- Li2AcBS4 [I-42m]: r2SCAN calculated smallest valence-to-conduction band separation at the same k-point 2.28 eV, calculated energy gap including spin-orbit interaction 2.29 eV
- CsEu2Cl5 [I4/mcm]: r2SCAN+rVV10 Vzz at the Cs nucleus -0.83 ×10²¹ V/m², cesium electric field gradient (EFG) asymmetry parameter 0.00, magnitude of CQ(Cs) 0.069 MHz, highest-frequency Cs NQR line 0.015 MHz, Vzz at the Eu nucleus -2.84 ×10²¹ V/m², europium electric field gradient (EFG) asymmetry parameter 0.53
- C7H9CoNO7 [P-1]: r2SCAN+U+rVV10 elastic stiffness C11 83.1 GPa, elastic stiffness C12 41.8 GPa, elastic stiffness C13 18.8 GPa, elastic stiffness C22 94.4 GPa, elastic stiffness C23 24.4 GPa, elastic stiffness C33 47.3 GPa
- orthorhombic ErP5O14: r2SCAN (remark: 4f levels left out) calculated band gap Eg 6.5 eV
- Ba2Pt6ZnB [R-3m]: r2SCAN average Bader volume of Ba 23.4 Å³, average Bader volume of Pt 21.4 Å³, average Bader volume of Zn 13.6 Å³, average Bader volume of B 6.1 Å³
- NdPt2Si2 [P4/nmm]: r2SCAN (remark: metallic, and in good metals electrons carry most of the heat) K/G 2.89, compressional wave velocity 4.62 km s⁻¹, shear wave velocity 2.25 km s⁻¹, mean acoustic wave velocity 2.52 km s⁻¹, Debye temperature θD 288 K, minimum phonon thermal conductivity 0.74 W/m-K
- LiTlPuBr6 [P-31c]: r2SCAN+rVV10 magnetic moment per atom 0.4 Bohr magnetons per atom
- Sr3Tm2UP6 [C2/m]: r2SCAN+rVV10 shifted to the HSE06 gap refractive index n (λ → ∞) 3.32, high-frequency dielectric constant ε∞ 11.0, real part of the complex refractive index at 589 nm 3.84, Δn(λ → ∞) 0.257, optical birefringence at 589 nm 0.548, direct-transition absorption onset at α = 1 × 10⁴ cm⁻¹ 1.44 eV
- KNi2S2 [I4/mmm]: r2SCAN bulk modulus 49 GPa
- MnWO3Cl2 [Cmcm]: r2SCAN+U first-neighbor distance r(W–O) 1.73 angstrom, first-neighbor distance r(Mn–O) 2.10 angstrom, first-neighbor distance r(Mn–Cl) 2.54 angstrom
- Rb3PuF6 [C2]: r2SCAN+U spontaneous magnetization 0.27 T
- La5Pd2Pt5 [C2/m]: r2SCAN average volume per atom 24 Å³ per atom